Simulation summary

CeRu4Sn6(0 0 1) surface [I-42m, tetragonal], d_slab = 4.9 Å / HSE06 / surface energy: 1.61 J/m2
TiSn3S6Se2 [P3m1], neutral Se vacancy (site 1 of 2), 36-atom cell, from the pure elements / rVV10 / defect formation energy: 0.81 eV
LiThNSe [R-3m], Pb substituting for Li, 1 in 8 / HSE06 / theoretical widest gap near the Fermi level: 1.782 eV / theoretical gap between filled and empty levels: 0.000 eV
cesium tribromide(11-20) surface [R-3m, rhombohedral], d_slab = 9.6 Å / PBEsol / theoretical smallest direct gap: 1.887 eV
AcCdAsO [P4/nmm, tetragonal] / HSE06 / theoretical band gap: 1.66 eV
iridium disulfide [Pa-3, cubic] / revTPSS (remark: doubtful: it includes the strain energy of another functional's geometry) / energy of formation: -0.24 eV/atom; vs observed: IrS2 (Pnma): formation enthalpy = -0.5 eV/atom (298 K)
Rb5AgAs2 [R-3m], Sn substituting for As, 1 in 8 / HSE06 / net spin moment of the cell: 1 μB / largest spin moment on one atom: 0.252 μB
Mg4Ag3 [R-3, rhombohedral], neutral magnesium vacancy defect (next to 6 Ag and 8 Mg), simulation box of 28 atoms / vdW-DF-cx / density of states within about 0.4 eV of the Fermi level: 0.317 states/eV per atom